At the r2SCAN on HSE06 geometries level, the F$_{O}$-C$_{O}$ associate in ferroelectric orthorhombic HfO$_2$ (charge +2, spin 1/2, on the O site with 3 Hf at a mean 2.10 Å and the O site with 3 Hf at a mean 2.10 Å, about C1 symmetry, nucleus: O with 3 Hf at 2.04 to 2.12 Å, 2.71 Å from the atom with the most spin) (remark: the electron may be partly the host's own) shows a quadrupole coupling eQVzz/h of ¹⁷O of 1.74 MHz and a net spin on the atom (in its Voronoi cell) of 0.023 electrons.
According to HSE06, the Ga_Al defect near the Al$_2$O$_3$-on-GaN(0001) interface (3.1 Å from the N-face GaN (000$\bar{1}$) interface (interface 2) into the amorphous Al$_2$O$_3$, bonded to 4 O) (remark: one site in one model; shallow levels aren't counted) has a stable charge across the gap of GaN of 0.00 e.
At the PBEsol ΔSCF on r2SCAN geometries level, the V$_{S}$-Nb$_{Mo}$ associate in 2H-MoS$_2$ (P6$_3$/mmc) (2H polytype, at the measured lattice, charge -1, atom: S with 2 Mo at 2.37 Å and 1 Nb at 2.41 Å, 2.4 Å from the defect) (remark: such values missed their lab check, which had only other elements) shows a core-level S 2p binding-energy shift (relative to the perfect crystal) of -0.70 eV.
At the B3LYP-D4/C-PCM level, the second intermediate (Int2) in aqueous OH⁻ cleavage of the Si-Si bond in the SiF$_3$-SiH(SiH$_3$)$_2$ silicon cluster model (3 further explicit waters, etchant at 1 mol/L, associative path; at this point: with the bond broken and a new group on the center) shows a Si-Si distance (bond to the leaving group) of 4.463 Å, a Si-O distance (new bond) of 1.577 Å and an angle between the new bond and the bond to the leaving group of 74 degrees.
At the HSE06-D3(BJ) on r2SCAN+rVV10 geometries level, monolayer CdCl$_2$ on monolayer ZrSe$_2$ (parallel, AbC AbC → AbC BcA sliding) (stacking written from the bottom layer up, anion sites capitalized, lattice mismatch fully accommodated by strain) (remark: not checked against measurements) shows a change in the electrostatic potential step (vacuum above minus below) of -34.6 mV and a switchable 2D polarization (half the magnitude of the change in the vertical dipole per area) of 0.153 pC/m.
At the r2SCAN on HSE06 geometries level, Zr on Al's site next to Zr on Al's site in α-Al2O3 (R-3c) (charge -1, spin 1/2, about Ci symmetry, nucleus: Al with 6 O at 1.82 to 1.99 Å, 3.24 Å from the atom with the most spin, mean of 2 alike) shows a quadrupole coupling eQVzz/h of ²⁷Al of -4.10 MHz and a net spin on the atom (in its Voronoi cell) of 0.005 electrons.
According to harmonic transition-state theory on optB88-vdW//rev-vdW-DF2, the reaction SiH$_3$Cl* → SiH$_3$* + Cl* on Ni-terminated δ-Ni$_2$Si(100) (axes b < a < c) precovered with 2.9 CH$_2$CHCH$_2$ per nm² (slab area 1.05 × 10⁻¹⁴ cm² per cell) (remark: the same calculation in rev-vdW-DF2 missed its lab check on clean surfaces' barriers; the layer rearranges into a higher form than its reference, and a lower one may exist; the barrier may be too high, as the path starts above the reactants' lowest state; the barrier may be too low, as DFT didn't follow the whole path) has a log10 of the forward rate constant in s⁻¹ (200 °C) of 2.5, a log10 of the forward rate constant in s⁻¹ (300 °C) of 4.2, a log10 of the forward rate constant in s⁻¹ (400 °C) of 5.4 and a log10 of the backward rate constant in s⁻¹ (300 °C, per site at unit coverages) of 2.2.
According to HSE06, the N$_{O}$-Al$_{Hf}$ associate in ordered Hf$_{0.5}$Zr$_{0.5}$O$_2$ (Pc) (polar orthorhombic phase, Hf and Zr in alternate (001) planes, charge -1, spin 1/2, on the O site with 2 Hf and 1 Zr at a mean 2.11 Å, about C1 symmetry, nucleus: Al with 5 O at 1.91 to 2.06 Å and 1 N at 1.97 Å, part of the defect, 1.97 Å from the atom with the most spin) (remark: this charge is never the stable one; the isotropic part lacks core polarization) has a principal ²⁷Al hyperfine value (smallest in size) of -34.6 MHz, a principal ²⁷Al hyperfine value (middle in size) of -37.1 MHz and a principal ²⁷Al hyperfine value (largest in size) of -37.3 MHz.
At the r2SCAN + T-matrix level, the indium monovacancy (V_In) in InAs (net charge -3 e) (remark: not checked against measurements; the defect's scattering is probably a little low; a charged defect's resonance can depend on the cell's size; the host's gap nearly or wholly closes in this functional; a lower structure may have been missed; this charge state may not be the stable one) shows a lowest resonant phonon-scattering frequency (sharp or broad, from the scattering phase shifts) of 2.4 THz.
At the r2SCAN+rVV10 level, polar orthorhombic (Pca21) HfO$_2$ with N on 1.56% of the anion sites and F on 1.56% of the anion sites (polarization flipped uniformly in a stress-free Hf$_{32}$O$_{62}$NF cell, Pbcm route with oxygen moving to the other side of the cation planes) shows a mean travel of the anions relative to the cations of 0.694 Å and an effective charge of an anion over its travel of -2.01 e.
At the r2SCAN on r2SCAN+rVV10 geometries level, a C atom (bonded to 3 H and C) of intact adsorbed Pt(MeCp)Me3 on clean W(110) (areal coverage of 0.88 per square nanometer) (remark: partly dissociated, with a bond stretched by over 18%; at best metastable, as a reacted form is lower) shows a Bader charge of C (ground state) of 0.03 e, a Bader charge of C (with the core hole, counting its charge) of -1.14 e and an adsorbate's gain of Bader electrons with the core hole (which overstates the charge transfer) of 0.64.
At the r²SCAN level, a Co$_{i}$ center in β-SiC (charge state +1, 2 unpaired electrons) shows an on-site force constant of Co (softest direction) of 16.0 eV/Å², an on-site force constant of Co (intermediate direction) of 19.5 eV/Å² and an on-site force constant of Co (stiffest direction) of 19.5 eV/Å².
According to PBEsol on r2SCAN geometries, a W$_{Ir}$ center in orthorhombic IrSi (Pnma) (chemical potentials bounded by the elemental phases or spontaneous vacancy formation, competing compounds not considered) (remark: not checked against measurements) has a solution energy (Ir-rich, W from bulk W) of 1.74 eV and a solution energy (Si-rich, W from bulk W) of 0.28 eV.
According to rev-vdW-DF2, dissociation of adsorbed CF into C* and F* on Ir(100) (remark: not checked against measurements) has a reaction energy (each species adsorbed separately) of 0.00 eV.
According to LAK on r2SCAN geometries, an O atom (bonded to 3 In; 3.25 Å from the defect) at interstitial H (charge -1; as a hydroxyl; nearest metals In at 2.5 Å, In at 2.6 Å, In at 2.8 Å, In at 2.9 Å and In at 3.3 Å) in amorphous oxide of In and Zn in the atomic ratio 1:2 (remark: such values missed their lab check; a learned potential made the glass; metals trap two of the electrons, and in HSE06 such forms are almost never as stable as charge +1; includes a lasting rearrangement of the glass) has a quadrupole coupling C_Q of ¹⁷O of 4.59 MHz.
At the HSE06 level, C on N's site next to Si on B's site in BN (F-43m) (in its lowest form at each charge) (remark: not checked against measurements) shows a change in formation energy at a hydrostatic volume change of -1.5% (charge +1, Fermi level at the valence band top) of 319 meV.
According to LDA, a bilayer of GaSe-type GaInSe2 (Se-In-Ga-Se from the bottom) on GaSe-type GaInSe2 (Se-Ga-In-Se from the bottom) midway between AbbA BccB and AbbA CaaC stacking (sites lettered from the bottom, anions in capitals) (remark: not checked against measurements) has an energy relative to AbbA BccB stacking of 15.99 meV per unit cell and an interlayer spacing between the facing atomic planes of 3.093 Å.
According to r²SCAN, Bi on In's site in bixbyite In2O3 (Ia-3) (C2-symmetric In site, charge +2) has a displacement of Bi from the lattice site of 0.03 Å.
At the HSE06 on r2SCAN+rVV10 geometries level, layered hexagonal (held flat) ZnO with Cd on 25% of the cation sites (clamped to the wurtzite phase's (0001) plane at +1% biaxial strain, one quasi-random Zn36Cd12O48 cell) (remark: not checked against measurements) shows a highest filled level relative to the wurtzite film's (aligned at the anions) of 0.06 eV and a lowest empty level relative to the wurtzite film's (aligned at the anions) of 0.35 eV.
At the r2SCAN on r2SCAN+rVV10 geometries level, Ta-doped 2H-MoTe$_2$ (P63/mmc) with 2% of Mo sites substituted (2.6×10²⁰ cm⁻³) (bulk layered phase, periodic dopants (q = 0), cell fixed to the undoped r2SCAN+rVV10 lattice) (remark: the same calculation in HSE06 missed its lab check) shows a change from spin-orbit coupling in the optical effective mass (undoped host with as many holes in rigid bands) of -10 %.
According to PBEsol ΔSCF on r2SCAN+rVV10 geometries, a C atom (bonded to 2 H, C and Ga; one of 2 alike) of intact adsorbed GaEt3 on bare (0001) β-Si$_3$N$_4$ (areal coverage of 0.67 per square nanometer) (remark: not checked against measurements; the surface is metastable, as it has a lower form; partly dissociated, with a bond stretched by over 18%; at best metastable, as a reacted form is lower) has a core-level C 1s binding-energy shift (relative to C bonded to 2 H, C and Ga in gaseous GaEt3) of 0.33 eV.
According to RPBE//rev-vdW-DF2, the reaction Cu(hfac)(cod)* → Cu(cyclo[CCH2CH2CHCHCH2CH2CH])(hfac)* + H* on Al-terminated θ-CuAl2(001) precovered with 15.9 Al per nm² (1.83 nm² cell, cod: 1,5-cyclooctadiene, hfac: hexafluoroacetylacetonate) (remark: the surface itself rearranges) has an activation barrier from the adsorbed reactant of 1.94 eV and an energy of the transition state relative to the gas-phase reactant of 1.07 eV.
According to PBEsol (partly with r2SCAN force constants) + T-matrix and Boltzmann transport, V on In's site in wurtzite InN (P63mc) (charge +2, no free-carrier scattering, averaged over directions) (remark: the same calculation in r2SCAN missed its lab check on dopants that give free carriers; the defect's scattering is probably a little low; the change in the bonds probably reaches beyond the atoms calculated; from a small supercell, whose images affect the defect strongly; the host's gap nearly or wholly closes in this functional) has a lattice thermal conductivity at 300 K (1e17 defects/cm³) of 112 W/(m K), a lattice thermal conductivity at 300 K (1e18 defects/cm³) of 109 W/(m K), a lattice thermal conductivity at 300 K (1e19 defects/cm³) of 93.7 W/(m K), a lattice thermal conductivity at 300 K (1e20 defects/cm³) of 55.7 W/(m K) and a lattice thermal conductivity at 300 K (1e21 defects/cm³) of 22.2 W/(m K).
According to r²SCAN, an O atom (bonded to 4 In; to 3 In without the defect; 2.71 Å from the defect) at an O vacancy holding one H (charge +1; as H on metal; the missing O was bonded to 4 In; nearest metals In at 2.0 Å, In at 2.4 Å, In at 2.4 Å, In at 2.9 Å and In at 3.4 Å) in amorphous oxide of In and Zn in the atomic ratio 5:1 (remark: such values missed their lab check; a learned potential made the glass) has a quadrupole coupling C_Q of ¹⁷O of 2.53 MHz and a field-gradient asymmetry η of 0.71.